Calculated properties

With PBEsol, we obtain for ordered SrZr0.5Ti0.5O3 [I4/m] a ΔE_mix vs. I4/mcm SrTiO3 and I4/mcm SrZrO3 of 7.351 meV atom⁻¹.